DFT results

* CsTlTe [Pnma], (013) surface: r²SCAN specific surface energy 0.18 J/m^2
* Cr$_2$GeO$_6$ (0 2 1) [Pnma, no. 62]: r²SCAN specific surface energy 0.93 J/m^2
* orthorhombic Ca₃TeSeS [Imm2], (103) face: r²SCAN+rVV10 specific surface energy 0.52 J/m^2
* Tb2TeS2 [Immm], (011) surface: r²SCAN specific surface energy 0.41 J/m^2
* Hf$_2$Zr$_5$B$_4$N$_4$ (10$\bar{1}$7) [R3m, no. 160]: r²SCAN specific surface energy 2.44 J/m^2
* SnIrBr$_5$ (1 0 0) [P2$_1$, no. 4]: r²SCAN specific surface energy 0.03 J/m^2
* Ti3Ru6AlSi2 [Immm], (011) surface: r²SCAN specific surface energy 2.72 J/m^2
* Mg$_{25}$Al$_2$O$_{28}$ (2 0 $\bar{3}$) [C2/m, no. 12]: r²SCAN specific surface energy 1.05 J/m^2
* NaCa11Mg32Rh16 [P4mm], (110) surface: r²SCAN specific surface energy 0.94 J/m^2
* TiTa6CrP8 [Cmm2], (205) surface, no spin: GGA-PBEsol specific surface energy 2.51 J/m^2
* FeCoSi$_2$ (1 0 $\bar{1}$) [P2$_1$, no. 4]: r²SCAN specific surface energy 2.19 J/m^2
* dinickel boride (3 1 2) [I4/mcm, no. 140], spin-unpolarized: r²SCAN specific surface energy 2.53 J/m^2
* fluorosulfuryl azide (0 0 1) [Cc, no. 9]: r²SCAN+rVV10 specific surface energy 0.17 J/m^2
* Pt$_7$Ge (1 1 1) [Fm$\bar{3}$m, no. 225]: r²SCAN specific surface energy 1.48 J/m^2
* BaPtSi (2 0 1) [P2$_1$3, no. 198]: r²SCAN specific surface energy 1.00 J/m^2
* LaRu$_2$AsN (1 1 0) [Cmcm, no. 63]: r²SCAN specific surface energy 1.41 J/m^2